Relaxed structures from a DFT study of interstitial H at the 1/2⟨110⟩ edge dislocation in Au (Fm-3m)

They can include metastable forms and reference structures, such as a clean host or a free molecule. Learned potentials proposed many of the starting structures, and made any amorphous part.

The defect in the dipole's cell (Au744H), relaxed in PBEsol with the first 500 atoms held:
745
Lattice="45.2454 0 0 0.075 28.1256 2.5003 0 0 10.0012" pbc="T T T"
Au 8.725 1.284 0.74
Au 23.876 1.319 0.722
Au 11.742 1.388 0.701
Au 14.77 1.437 0.68
Au 17.816 1.442 0.676
Au 20.855 1.407 0.688
Au 36.059 7.801 0.727
Au 38.954 7.782 0.73
Au 41.85 7.791 0.73
Au 44.748 7.834 0.726
Au 2.397 7.917 0.72
Au 30.279 7.947 0.721
Au 33.164 7.853 0.723
Au 5.265 8.04 0.729
Au 27.429 8.082 0.746
Au 32.926 0.916 0.844
Au 29.917 1.037 0.81
Au 26.898 1.184 0.766
Au 8.085 8.195 0.786
Au 24.631 8.24 0.828
Au 10.857 8.327 0.906
Au 21.872 8.342 0.965
Au 19.122 8.338 1.106
Au 13.607 8.359 1.054
Au 16.362 8.323 1.15
Au 13.216 3.692 1.431
Au 16.287 3.703 1.404
Au 19.368 3.695 1.414
Au 7.133 3.493 1.539
Au 25.469 3.533 1.517
Au 10.166 3.622 1.484
Au 22.427 3.647 1.46
Au 34.482 3.171 1.627
Au 31.498 3.261 1.604
Au 28.494 3.389 1.567
Au 40.397 10.148 1.553
Au 0.866 10.234 1.57
Au 34.683 10.187 1.561
Au 37.539 10.153 1.553
Au 3.706 10.35 1.588
Au 31.834 10.263 1.575
Au 29.002 10.393 1.602
Au 6.524 10.511 1.628
Au 26.188 10.561 1.65
Au 31.97 17.425 1.588
Au 9.333 10.673 1.691
Au 23.378 10.706 1.72
Au 29.161 17.584 1.653
Au 26.344 17.747 1.695
Au 12.082 17.915 1.736
Au 14.941 17.947 1.742
Au 17.8 17.95 1.741
Au 20.657 17.926 1.733
Au 23.508 17.863 1.718
Au 12.148 10.764 1.77
Au 14.959 10.774 1.836
Au 17.758 10.766 1.849
Au 20.563 10.766 1.799
Au 14.734 5.961 2.128
Au 17.836 5.956 2.11
Au 11.62 5.932 2.216
Au 20.948 5.943 2.174
Au 27.104 5.74 2.337
Au 8.536 5.837 2.303
Au 24.056 5.868 2.272
Au 38.944 5.437 2.425
Au 33.065 5.519 2.405
Au 36.009 5.46 2.419
Au 41.877 5.451 2.424
Au 44.818 5.5 2.414
Au 2.53 5.586 2.391
Au 30.101 5.614 2.378
Au 5.511 5.705 2.356
Au 36.143 12.547 2.391
Au 33.307 12.6 2.413
Au 30.476 12.711 2.441
Au 22.379 27.209 2.439
Au 13.37 27.258 2.431
Au 16.373 27.289 2.425
Au 19.377 27.273 2.427
Au 27.656 12.873 2.475
Au 7.881 12.995 2.504
Au 24.837 13.035 2.514
Au 10.707 13.117 2.546
Au 30.725 19.9 2.486
Au 28.402 26.956 2.511
Au 25.385 27.099 2.469
Au 10.372 27.181 2.451
Au 22.01 13.134 2.558
Au 13.537 13.169 2.586
Au 16.361 13.175 2.608
Au 19.182 13.169 2.596
Au 27.915 20.058 2.553
Au 10.581 20.245 2.574
Au 25.055 20.183 2.568
Au 13.479 20.298 2.568
Au 16.376 20.317 2.565
Au 19.271 20.307 2.564
Au 22.166 20.265 2.566
Au 31.423 26.814 2.557
Au 10.233 1.343 3.22
Au 25.387 1.255 3.243
Au 13.253 1.419 3.188
Au 16.292 1.444 3.176
Au 19.338 1.43 3.18
Au 22.366 1.37 3.203
Au 34.611 7.822 3.225
Au 37.507 7.788 3.229
Au 40.402 7.783 3.231
Au 43.299 7.808 3.229
Au 0.952 7.87 3.223
Au 31.719 7.895 3.221
Au 3.836 7.973 3.221
Au 28.848 8.009 3.228
Au 6.682 8.115 3.25
Au 31.423 0.972 3.329
Au 28.408 1.109 3.289
Au 7.216 1.216 3.263
Au 26.023 8.162 3.279
Au 9.475 8.27 3.34
Au 31.921 15.035 3.265
Au 29.1 15.185 3.305
Au 26.282 15.355 3.34
Au 34.427 0.872 3.356
Au 23.248 8.304 3.393
Au 9.273 15.454 3.371
Au 12.109 15.536 3.394
Au 20.619 15.545 3.396
Au 23.454 15.48 3.37
Au 14.947 15.566 3.411
Au 17.783 15.567 3.412
Au 26.699 22.46 3.42
Au 11.973 22.612 3.381
Au 20.78 22.63 3.375
Au 23.728 22.563 3.391
Au 14.911 22.654 3.371
Au 17.844 22.66 3.369
Au 12.233 8.358 3.48
Au 20.498 8.352 3.541
Au 29.707 22.328 3.465
Au 14.983 8.34 3.616
Au 17.743 8.322 3.647
Au 14.748 3.701 3.913
Au 17.829 3.701 3.905
Au 20.9 3.68 3.934
Au 26.984 3.461 4.044
Au 8.648 3.562 4.013
Au 23.95 3.597 3.988
Au 11.689 3.666 3.956
Au 35.969 3.141 4.133
Au 32.992 3.211 4.118
Au 29.999 3.321 4.088
Au 5.622 3.421 4.063
Au 38.968 10.148 4.053
Au 33.257 10.219 4.068
Au 36.11 10.166 4.057
Au 2.288 10.285 4.078
Au 30.415 10.321 4.086
Au 5.117 10.426 4.105
Au 27.593 10.475 4.123
Au 30.565 17.499 4.123
Au 7.929 10.596 4.157
Au 24.784 10.642 4.183
Au 10.74 10.73 4.23
Au 27.755 17.67 4.177
Au 24.928 17.812 4.209
Au 10.655 17.883 4.233
Au 13.511 17.936 4.24
Au 19.228 17.942 4.238
Au 22.084 17.901 4.227
Au 16.371 17.952 4.243
Au 28.315 24.678 4.233
Au 25.305 24.813 4.193
Au 10.434 24.886 4.177
Au 22.317 24.912 4.167
Au 13.409 24.956 4.161
Au 16.376 24.985 4.156
Au 19.343 24.97 4.157
Au 21.971 10.748 4.261
Au 13.555 10.776 4.307
Au 19.159 10.769 4.331
Au 31.345 24.536 4.287
Au 16.359 10.767 4.351
Au 16.286 5.958 4.608
Au 19.389 5.955 4.633
Au 22.508 5.913 4.725
Au 13.179 5.955 4.667
Au 7.017 5.772 4.833
Au 25.588 5.808 4.809
Au 10.07 5.893 4.764
Au 37.477 5.444 4.924
Au 40.41 5.44 4.926
Au 1.049 5.539 4.904
Au 34.539 5.485 4.914
Au 43.346 5.471 4.921
Au 4.016 5.642 4.875
Au 31.586 5.562 4.893
Au 28.608 5.674 4.86
Au 31.89 12.647 4.927
Au 34.725 12.567 4.901
Au 32.112 19.827 4.929
Au 11.871 27.226 4.939
Au 20.878 27.247 4.931
Au 14.871 27.28 4.927
Au 17.875 27.287 4.926
Au 29.065 12.788 4.957
Au 6.472 12.912 4.985
Au 26.247 12.959 4.994
Au 9.293 13.065 5.025
Au 23.424 13.094 5.036
Au 29.327 19.981 5.028
Au 29.913 26.883 5.034
Au 26.892 27.03 4.989
Au 8.871 27.126 4.967
Au 23.88 27.16 4.952
Au 12.122 13.151 5.067
Au 14.95 13.175 5.101
Au 17.771 13.173 5.106
Au 20.595 13.158 5.079
Au 26.49 20.126 5.065
Au 23.612 20.23 5.068
Au 12.03 20.277 5.071
Au 14.928 20.312 5.066
Au 17.823 20.316 5.064
Au 20.719 20.291 5.065
Au 32.934 26.756 5.078
Au 8.725 1.284 5.741
Au 23.876 1.319 5.722
Au 11.742 1.388 5.702
Au 14.77 1.437 5.68
Au 17.816 1.442 5.676
Au 20.855 1.407 5.689
Au 36.059 7.801 5.728
Au 38.954 7.782 5.73
Au 41.85 7.791 5.731
Au 44.748 7.834 5.727
Au 2.397 7.917 5.721
Au 30.279 7.947 5.722
Au 33.164 7.853 5.723
Au 5.265 8.04 5.729
Au 27.429 8.082 5.746
Au 33.335 14.985 5.743
Au 32.926 0.916 5.845
Au 29.917 1.037 5.81
Au 26.898 1.184 5.767
Au 8.085 8.195 5.787
Au 24.631 8.24 5.829
Au 30.51 15.104 5.785
Au 27.692 15.272 5.823
Au 10.857 8.327 5.907
Au 24.869 15.425 5.856
Au 10.69 15.503 5.884
Au 22.037 15.52 5.884
Au 13.528 15.556 5.904
Au 16.365 15.569 5.914
Au 19.2 15.56 5.907
Au 28.197 22.396 5.94
Au 25.21 22.516 5.904
Au 10.499 22.578 5.89
Au 13.443 22.638 5.875
Au 19.311 22.649 5.871
Au 22.252 22.601 5.881
Au 16.378 22.661 5.87
Au 21.872 8.342 5.966
Au 31.232 22.263 5.999
Au 19.122 8.338 6.106
Au 13.607 8.359 6.054
Au 16.362 8.323 6.15
Au 13.216 3.692 6.431
Au 16.287 3.703 6.404
Au 19.368 3.695 6.415
Au 7.133 3.493 6.54
Au 25.469 3.533 6.517
Au 10.166 3.622 6.485
Au 22.427 3.648 6.46
Au 34.482 3.171 6.628
Au 31.498 3.261 6.605
Au 28.494 3.389 6.568
Au 40.397 10.148 6.554
Au 0.866 10.234 6.57
Au 34.683 10.187 6.562
Au 37.539 10.153 6.554
Au 3.706 10.35 6.589
Au 31.834 10.263 6.576
Au 29.002 10.393 6.602
Au 6.524 10.511 6.628
Au 26.188 10.561 6.65
Au 31.97 17.425 6.588
Au 9.333 10.673 6.692
Au 23.378 10.706 6.721
Au 29.161 17.584 6.653
Au 26.344 17.747 6.696
Au 12.082 17.915 6.737
Au 14.941 17.947 6.742
Au 17.8 17.95 6.742
Au 20.657 17.926 6.733
Au 23.508 17.863 6.719
Au 26.807 24.749 6.711
Au 11.923 24.926 6.667
Au 20.829 24.947 6.661
Au 23.809 24.867 6.678
Au 14.893 24.976 6.658
Au 17.859 24.983 6.656
Au 12.148 10.764 6.77
Au 14.959 10.774 6.837
Au 17.758 10.766 6.85
Au 20.563 10.766 6.8
Au 29.828 24.605 6.759
Au 14.734 5.961 7.129
Au 17.836 5.956 7.11
Au 11.62 5.933 7.217
Au 20.948 5.943 7.175
Au 27.104 5.74 7.338
Au 8.536 5.837 7.304
Au 24.056 5.868 7.272
Au 38.944 5.437 7.426
Au 33.065 5.519 7.405
Au 36.009 5.46 7.42
Au 41.877 5.451 7.425
Au 44.818 5.5 7.414
Au 2.53 5.586 7.392
Au 30.101 5.614 7.378
Au 5.511 5.705 7.356
Au 36.143 12.547 7.391
Au 33.307 12.6 7.414
Au 30.476 12.711 7.442
Au 22.379 27.209 7.44
Au 13.37 27.258 7.432
Au 16.373 27.289 7.426
Au 19.377 27.273 7.427
Au 27.656 12.873 7.475
Au 7.881 12.995 7.505
Au 24.837 13.035 7.515
Au 10.707 13.117 7.547
Au 30.725 19.9 7.486
Au 28.402 26.956 7.511
Au 25.385 27.099 7.47
Au 10.372 27.181 7.452
Au 22.01 13.134 7.559
Au 13.537 13.169 7.587
Au 16.361 13.175 7.608
Au 19.182 13.169 7.597
Au 27.915 20.058 7.553
Au 10.581 20.245 7.575
Au 25.055 20.183 7.569
Au 13.479 20.298 7.568
Au 16.376 20.317 7.565
Au 19.271 20.307 7.565
Au 22.166 20.265 7.567
Au 31.423 26.814 7.557
Au 10.233 1.343 8.22
Au 25.387 1.255 8.244
Au 13.253 1.419 8.188
Au 16.292 1.444 8.177
Au 19.338 1.43 8.18
Au 22.366 1.37 8.203
Au 34.611 7.822 8.226
Au 37.507 7.788 8.23
Au 40.402 7.783 8.231
Au 43.299 7.808 8.229
Au 0.952 7.87 8.224
Au 31.719 7.895 8.221
Au 3.836 7.973 8.222
Au 28.848 8.009 8.229
Au 31.423 0.972 8.329
Au 28.408 1.109 8.289
Au 7.216 1.216 8.263
Au 6.682 8.115 8.25
Au 26.023 8.162 8.279
Au 9.475 8.27 8.34
Au 31.921 15.035 8.265
Au 29.1 15.185 8.305
Au 26.282 15.355 8.34
Au 34.427 0.872 8.356
Au 23.248 8.304 8.393
Au 9.273 15.454 8.372
Au 12.109 15.536 8.395
Au 20.619 15.545 8.397
Au 23.454 15.48 8.37
Au 14.947 15.566 8.411
Au 17.783 15.567 8.413
Au 26.699 22.46 8.421
Au 11.973 22.612 8.381
Au 20.78 22.63 8.375
Au 23.728 22.563 8.391
Au 14.911 22.654 8.372
Au 17.844 22.66 8.37
Au 12.233 8.358 8.481
Au 20.498 8.352 8.541
Au 29.707 22.328 8.466
Au 14.983 8.34 8.616
Au 17.743 8.322 8.647
Au 14.749 3.701 8.913
Au 17.829 3.701 8.905
Au 20.9 3.68 8.934
Au 26.984 3.461 9.044
Au 8.648 3.562 9.013
Au 23.95 3.597 8.989
Au 11.689 3.666 8.957
Au 35.969 3.141 9.134
Au 32.992 3.211 9.118
Au 29.999 3.321 9.088
Au 5.622 3.421 9.064
Au 38.968 10.148 9.053
Au 33.257 10.219 9.068
Au 36.11 10.166 9.057
Au 2.288 10.285 9.078
Au 30.415 10.321 9.087
Au 5.117 10.426 9.106
Au 27.593 10.475 9.123
Au 30.565 17.499 9.123
Au 7.928 10.596 9.157
Au 24.784 10.642 9.183
Au 10.74 10.73 9.23
Au 27.755 17.67 9.177
Au 24.928 17.812 9.209
Au 10.655 17.883 9.233
Au 13.511 17.936 9.24
Au 19.228 17.942 9.238
Au 22.084 17.901 9.227
Au 16.371 17.952 9.243
Au 28.315 24.678 9.234
Au 25.305 24.813 9.193
Au 10.434 24.886 9.177
Au 22.317 24.912 9.168
Au 13.409 24.956 9.161
Au 16.376 24.985 9.156
Au 19.343 24.97 9.158
Au 21.971 10.748 9.261
Au 13.555 10.776 9.308
Au 19.159 10.769 9.332
Au 31.345 24.536 9.287
Au 16.359 10.767 9.352
Au 16.286 5.958 9.609
Au 19.389 5.955 9.633
Au 22.508 5.913 9.726
Au 13.179 5.955 9.667
Au 7.017 5.772 9.833
Au 25.588 5.808 9.81
Au 10.07 5.893 9.765
Au 37.477 5.444 9.924
Au 40.41 5.44 9.926
Au 1.049 5.539 9.905
Au 34.539 5.485 9.914
Au 43.346 5.471 9.921
Au 4.016 5.642 9.875
Au 31.586 5.562 9.893
Au 28.608 5.674 9.86
Au 31.89 12.647 9.928
Au 34.725 12.567 9.902
Au 32.112 19.827 9.929
Au 11.871 27.226 9.94
Au 20.878 27.247 9.932
Au 14.871 27.28 9.928
Au 17.875 27.287 9.926
Au 29.065 12.788 9.958
Au 6.472 12.912 9.985
Au 26.247 12.959 9.995
Au 9.293 13.065 10.026
Au 23.424 13.094 10.037
Au 29.327 19.981 10.028
Au 29.913 26.883 10.034
Au 26.892 27.03 9.989
Au 8.871 27.126 9.967
Au 23.88 27.16 9.953
Au 12.122 13.151 10.068
Au 14.95 13.175 10.101
Au 17.771 13.173 10.107
Au 20.595 13.158 10.08
Au 26.49 20.126 10.065
Au 23.612 20.23 10.069
Au 12.03 20.277 10.071
Au 14.928 20.312 10.066
Au 17.823 20.316 10.065
Au 20.719 20.291 10.066
Au 32.934 26.756 10.078
Au 33.335 14.985 10.744
Au 30.51 15.104 10.786
Au 27.692 15.272 10.824
Au 24.869 15.425 10.856
Au 10.69 15.503 10.884
Au 22.037 15.52 10.884
Au 13.528 15.556 10.905
Au 16.365 15.569 10.915
Au 19.2 15.56 10.907
Au 28.197 22.396 10.941
Au 25.21 22.516 10.904
Au 10.499 22.578 10.89
Au 13.443 22.638 10.875
Au 19.311 22.649 10.872
Au 22.252 22.601 10.882
Au 16.378 22.661 10.87
Au 31.232 22.263 10.999
Au 26.807 24.749 11.712
Au 11.923 24.926 11.668
Au 20.829 24.947 11.661
Au 23.809 24.867 11.679
Au 14.893 24.976 11.658
Au 17.859 24.983 11.656
Au 29.828 24.605 11.759
Au 44.928 0.89 0.843
Au 2.692 1.008 0.818
Au 5.707 1.145 0.782
Au 35.93 0.841 0.861
Au 38.934 0.81 0.865
Au 41.936 0.823 0.859
Au 37.456 3.123 1.635
Au 40.422 3.115 1.637
Au 1.118 3.234 1.612
Au 43.387 3.154 1.63
Au 4.116 3.354 1.582
Au 43.257 10.168 1.56
Au 0.775 17.383 1.587
Au 3.581 17.542 1.658
Au 6.396 17.707 1.703
Au 9.231 17.837 1.726
Au 38.998 19.775 2.148
Au 36.241 19.747 2.225
Au 41.754 19.729 2.216
Au 38.979 12.529 2.381
Au 41.815 12.532 2.39
Au 44.654 12.572 2.41
Au 2.242 12.671 2.435
Au 44.517 19.722 2.35
Au 33.491 19.773 2.363
Au 5.065 12.825 2.466
Au 2.031 19.863 2.485
Au 4.353 26.922 2.522
Au 7.368 27.062 2.485
Au 4.838 20.017 2.559
Au 7.694 20.149 2.578
Au 34.444 26.713 2.597
Au 37.479 26.663 2.613
Au 40.523 26.651 2.612
Au 43.555 26.675 2.591
Au 1.338 26.791 2.56
H 43.583 21.987 2.845
Au 37.576 14.925 3.192
Au 40.397 14.919 3.192
Au 43.223 14.929 3.222
Au 34.75 14.952 3.223
Au 1.183 0.942 3.331
Au 4.199 1.076 3.303
Au 0.808 15 3.265
Au 3.631 15.141 3.305
Au 6.448 15.312 3.343
Au 37.426 0.827 3.368
Au 40.437 0.812 3.366
Au 43.433 0.851 3.353
Au 6.054 22.421 3.429
Au 9.023 22.533 3.401
Au 0.07 22.193 3.546
Au 32.771 22.209 3.542
Au 3.058 22.293 3.472
Au 35.881 22.147 3.641
Au 38.961 22.141 3.692
Au 41.965 22.136 3.724
Au 38.992 17.329 3.945
Au 36.19 17.327 3.979
Au 41.792 17.312 3.976
Au 38.941 3.114 4.138
Au 41.905 3.129 4.136
Au 44.873 3.189 4.124
Au 2.613 3.289 4.098
Au 41.827 10.153 4.056
Au 44.685 10.194 4.064
Au 44.608 17.34 4.051
Au 33.377 17.37 4.051
Au 2.177 17.458 4.126
Au 4.986 17.627 4.183
Au 7.811 17.778 4.217
Au 4.447 24.645 4.244
Au 7.448 24.777 4.206
Au 34.389 24.435 4.346
Au 43.597 24.403 4.347
Au 1.435 24.525 4.295
Au 37.442 24.407 4.388
Au 40.488 24.418 4.403
Au 37.615 19.763 4.674
Au 40.373 19.76 4.67
Au 34.865 19.747 4.793
Au 43.13 19.714 4.784
Au 37.561 12.534 4.884
Au 40.397 12.529 4.883
Au 43.235 12.546 4.9
Au 0.826 12.614 4.922
Au 3.655 12.743 4.95
Au 0.643 19.788 4.931
Au 3.428 19.941 5.033
Au 2.852 26.858 5.046
Au 5.864 26.994 5.004
Au 6.262 20.087 5.074
Au 9.136 20.202 5.077
Au 35.954 26.686 5.109
Au 38.984 26.67 5.126
Au 42.04 26.664 5.1
Au 45.066 26.727 5.068
Au 36.164 14.934 5.705
Au 38.986 14.921 5.688
Au 41.809 14.922 5.704
Au 44.639 14.958 5.743
Au 44.93 0.891 5.845
Au 2.688 1.003 5.817
Au 5.707 1.146 5.785
Au 2.221 15.063 5.785
Au 5.039 15.227 5.825
Au 35.926 0.844 5.866
Au 38.935 0.808 5.867
Au 41.937 0.823 5.863
Au 7.859 15.389 5.858
Au 4.565 22.358 5.948
Au 7.543 22.481 5.914
Au 1.536 22.231 6.005
Au 43.655 22.144 6.101
Au 34.324 22.17 6.093
Au 37.422 22.141 6.18
Au 40.491 22.138 6.218
Au 34.784 17.339 6.513
Au 37.592 17.327 6.455
Au 40.392 17.323 6.452
Au 43.2 17.315 6.517
Au 37.456 3.122 6.637
Au 40.422 3.115 6.638
Au 1.119 3.235 6.613
Au 43.388 3.153 6.632
Au 4.115 3.352 6.582
Au 43.257 10.169 6.56
Au 0.771 17.388 6.591
Au 3.58 17.542 6.657
Au 6.396 17.707 6.704
Au 9.23 17.837 6.727
Au 5.949 24.713 6.725
Au 8.944 24.836 6.691
Au 45.137 24.448 6.796
Au 32.865 24.478 6.817
Au 2.938 24.575 6.769
Au 35.912 24.415 6.874
Au 38.97 24.406 6.908
Au 42.063 24.39 6.855
Au 36.238 19.748 7.226
Au 41.755 19.745 7.21
Au 38.994 19.769 7.154
Au 38.979 12.528 7.381
Au 41.815 12.534 7.39
Au 44.654 12.574 7.41
Au 2.243 12.671 7.435
Au 44.505 19.746 7.353
Au 33.49 19.773 7.364
Au 5.064 12.825 7.467
Au 2.028 19.861 7.488
Au 4.356 26.923 7.526
Au 7.369 27.063 7.487
Au 4.837 20.017 7.559
Au 7.694 20.149 7.578
Au 34.442 26.714 7.599
Au 37.467 26.671 7.623
Au 40.527 26.651 7.613
Au 43.557 26.688 7.582
Au 1.329 26.783 7.554
Au 37.575 14.925 8.192
Au 40.396 14.918 8.191
Au 43.223 14.928 8.224
Au 34.749 14.952 8.223
Au 1.186 0.944 8.333
Au 4.196 1.073 8.301
Au 0.809 14.999 8.265
Au 3.631 15.142 8.306
Au 6.448 15.312 8.343
Au 37.433 0.818 8.366
Au 40.437 0.808 8.365
Au 43.433 0.849 8.358
Au 6.058 22.422 8.431
Au 9.023 22.533 8.401
Au 32.769 22.209 8.541
Au 45.247 22.183 8.52
Au 3.061 22.291 8.462
Au 35.876 22.148 8.644
Au 42.091 22.134 8.645
Au 38.97 22.139 8.702
Au 38.992 17.328 8.945
Au 36.19 17.327 8.979
Au 41.792 17.313 8.975
Au 38.94 3.113 9.138
Au 41.904 3.129 9.136
Au 44.874 3.189 9.124
Au 2.614 3.29 9.099
Au 41.827 10.154 9.056
Au 44.686 10.195 9.064
Au 44.61 17.341 9.05
Au 33.376 17.37 9.051
Au 2.176 17.46 9.126
Au 4.986 17.628 9.184
Au 7.811 17.778 9.218
Au 4.443 24.642 9.246
Au 7.448 24.777 9.207
Au 34.387 24.436 9.348
Au 43.612 24.425 9.314
Au 1.414 24.508 9.278
Au 37.445 24.403 9.394
Au 40.54 24.388 9.384
Au 37.617 19.762 9.674
Au 40.379 19.764 9.664
Au 34.866 19.747 9.794
Au 43.127 19.719 9.777
Au 37.561 12.533 9.884
Au 40.398 12.529 9.884
Au 43.235 12.546 9.9
Au 0.827 12.614 9.923
Au 3.655 12.742 9.95
Au 0.639 19.797 9.923
Au 3.426 19.941 10.031
Au 2.841 26.849 10.039
Au 5.861 26.993 10.006
Au 6.261 20.087 10.074
Au 9.136 20.202 10.078
Au 35.956 26.683 10.113
Au 39.005 26.65 10.114
Au 42.048 26.659 10.106
Au 45.068 26.732 10.073
Au 36.163 14.934 10.705
Au 38.984 14.918 10.687
Au 41.809 14.92 10.705
Au 44.638 14.956 10.744
Au 2.222 15.061 10.785
Au 5.039 15.228 10.826
Au 7.859 15.389 10.859
Au 4.563 22.357 10.947
Au 7.543 22.481 10.916
Au 1.559 22.231 10.978
Au 43.717 22.166 11.004
Au 34.32 22.17 11.094
Au 37.425 22.14 11.178
Au 40.528 22.13 11.18
Au 34.784 17.339 11.513
Au 37.592 17.327 11.455
Au 40.387 17.316 11.451
Au 43.198 17.316 11.511
Au 5.948 24.712 11.725
Au 8.944 24.836 11.691
Au 32.864 24.479 11.819
Au 45.158 24.463 11.807
Au 2.934 24.574 11.763
Au 35.915 24.413 11.873
Au 38.991 24.393 11.888
Au 42.066 24.381 11.869
